Formula & Symmetry & System & measured & Method & Remark & Result \\
\hline
ZnSnSb2 & I-42d & +0.8% uniaxial strain along [001] & - & PET-MAD-S 1.6 (machine-learned potential) & - & cell volume per atom 31.5 A^3/atom \\
Sr3Hf2ZrO9 & P4/mmm & -3% biaxial strain in the (001) plane & - & SevenNet-l3i5 (machine-learned potential) & - & strain energy 33.09 meV per atom; average of the two in-plane principal stresses (tension taken as positive) -13.11 GPa \\
anatase titanium dioxide & - & +1% (001) biaxial strain & - & PBEsol & - & lattice strain perpendicular to the (001) planes -1.462 % \\
rhombohedral HfSiC2 & R3m, No. 160 & - & - & r2SCAN & doubtful: it includes the strain energy of another functional's geometry & enthalpy of formation -0.13 eV per atom \\
rhombohedral TaAgS3 & R3c, No. 161 & - & - & PBEsol & - & electron band mass 0.41 m₀ \\
tetragonal Au2Rh2CSe & P4mm, No. 99 & - & - & vdW-DF-cx & doubtful & density of states within about 0.2 eV of the Fermi energy 0.367 states/eV per atom \\
Hf2Ti2AlN5 & Imm2 & - & - & PBEsol & - & mass per unit volume 9.023 g cm⁻³; average nearest-neighbor distance ⟨dNN⟩ 2.113 Å; lattice parameter a 3.046 Å; unit-cell parameter b 4.345 Å; lattice constant c 15.29 Å; ⟨dNN⟩ (Al site, 6-fold coordination) 2.097 Å \\
tetragonal Ni2Co3Fe2 & I4mm, No. 107 & uniaxially strained by +3.6% along [110], zero transverse strain & - & MEAM (force field) & - & strain energy 10.86 meV per atom; uniaxial tensile stress (negative in compression) 8.337 GPa \\
trigonal NiPtMn & P3m1, No. 156 & - & - & r2SCAN & not the ground state & density of states within about 0.2 eV of the Fermi energy 0.531 states/eV per atom; mean Fermi velocity ⟨vF⟩ 5.447 10⁵ m/s; spin polarization around the Fermi energy -36.32 %; max. atomic spin moment ms 3.791 μB \\
TiSe2 & - & sheet, +1% biaxial strain in its plane & - & revPBE & - & density of states within about 0.2 eV of the Fermi energy 0.209 states/eV per atom; strain energy 2.581 meV per atom; avg. in-plane σ2D (tension > 0) 0.809 N/m \\
monoclinic In2BAsSb2 & Pm, No. 6 & - & - & PET-MAD-S 1.6 (machine-learned potential) & - & minimum optical phonon frequency ω_min at the Γ point (imaginary modes negative) 37.14 cm^-1 \\
rhombohedral Al5PAs4 & R3m, No. 160 & - & - & PET-OMat-S (machine-learned potential) & - & cell volume per atom 23.0 A^3/atom \\
trigonal ZnCoO2 & P3m1, No. 156 & P3m1-ordered, unlike-pair fraction 50% & - & PBE+U & - & magnetization M 0.75 μB per atom \\
tetragonal InPb2SbO6 & P4/mmm, No. 123 & - & - & MACE-MPA-0 (machine-learned potential) & - & enthalpy of formation -1.40 eV per atom \\
HfMoN2 & P-6 & - & - & MACE-MPA-0 (machine-learned potential) & without LO-TO splitting & top zone-centre optical mode 452 cm^-1 \\
trigonal zirconia & P3121, No. 152 & - & ZrO2 (baddeleyite, P21/c): formation enthalpy = -1100.6 kJ/mol, or -3.8022 eV/atom (298 K) & PBEsol & - & enthalpy of formation -3.19 eV per atom \\
trigonal W2S3Se & P-3m1, No. 164 & -1.2% (0001) biaxial strain & - & PBE+D3(BJ) & - & cell volume per atom 17.7 A^3/atom \\
rhombohedral WMoZrHf3N6 & R3, No. 146 & - & - & r2SCAN & - & lattice parameter a 5.216 Å; lattice constant c 17.34 Å; mass per unit volume 12.08 g cm⁻³; average nearest-neighbor distance ⟨dNN⟩ 2.230 Å; shortest W nearest-neighbour distance 2.199 Å; longest W–neighbour distance in the first coordination sphere 2.243 Å \\
ZrHfSe3Te & - & nanosheet, +1% in-plane biaxial strain & - & r2SCAN & - & ionization potential 5.20 eV \\
hexagonal SbNbAs2I2 & P-6m2, No. 187 & - & - & PBE+D3(BJ) & - & mass per unit volume 6.102 g cm⁻³; average nearest-neighbor distance ⟨dNN⟩ 2.884 Å; lattice parameter a 3.889 Å; lattice constant c 12.85 Å; ⟨dNN⟩ (I site, 3-fold coordination) 3.190 Å \\
TaTiCN & P3m1 & - & - & PET-OMAD-S (machine-learned potential) & - & modulus of rigidity (Hill average) 154.9 GPa; VRH Young's modulus 391.2 GPa; second-order elastic constant C11 459.1 GPa; second-order elastic constant C12 111.3 GPa; second-order elastic constant C13 199.8 GPa; second-order elastic constant C33 583.0 GPa \\
rhombohedral Nb2LiNaO6 & R3, No. 146 & - & - & r2SCAN & - & calculated Eg (direct) 3.699 eV \\
orthorhombic Mg3NAs & Pnma, No. 62 & - & - & PET-OMat-S (machine-learned potential) & - & minimum optical phonon frequency ω_min at the Γ point (imaginary modes negative) -28.74 cm^-1 \\
Pb2HfSnO6 & P4/mmm & - & - & PBE & - & mass per unit volume 9.441 g cm⁻³; average nearest-neighbor distance ⟨dNN⟩ 2.232 Å; lattice parameter a 4.154 Å; lattice constant c 8.232 Å; ⟨dNN⟩ (Pb site, 12-fold coordination) 2.928 Å \\
tetragonal AlGa2Sb3 & I-4m2, No. 119 & - & - & LDA & - & second-order elastic constant C33 85.69 GPa; second-order elastic constant C44 40.89 GPa; Poisson's ratio (Voigt–Reuss–Hill average) 0.257; Vickers hardness HV from an empirical formula 4.867 GPa; longitudinal sound velocity vl (polycrystalline) 4.361 km/s; transverse acoustic velocity vT in polycrystalline form 2.493 km/s \\
monoclinic AlB3P4 & C2/m, No. 12 & - & - & LDA & - & density of states within about 0.4 eV of the Fermi energy 0.092 states/eV per atom \\
tetragonal AlIr2Ti & P4/mmm, No. 123 & - & - & PBE & - & Debye temperature from elastic constants 388.2 K \\
tetragonal HgCdSe2 & P-4m2, No. 115 & - & - & PBEsol & - & mass per unit volume 6.838 g cm⁻³; average nearest-neighbor distance ⟨dNN⟩ 2.643 Å; lattice parameter a 4.330 Å; lattice constant c 6.099 Å; closest interatomic contact involving mercury 2.658 Å \\
monoclinic Al2Zr6CO & C2/m, No. 12 & -1.2% (001) biaxial strain & - & PBEsol & - & calculated bandgap 0.00 eV \\
orthorhombic Zn2CoTe3 & Imm2, No. 44 & - & - & PBE & - & density of states within about 0.2 eV of the Fermi energy 0.346 states/eV per atom; spin polarization around the Fermi energy -14.31 %; max. atomic spin moment ms 1.980 μB \\
tetragonal Sn2PbBaO6 & P4/mmm, No. 123 & - & - & PBEsol & - & calculated Eg (direct) 1.804 eV \\
monoclinic Ni2Pt2GeSi3 & Pm, No. 6 & +1.6% (001) biaxial strain & - & SevenNet-0 (machine-learned potential) & - & cell volume per atom 14.4 A^3/atom \\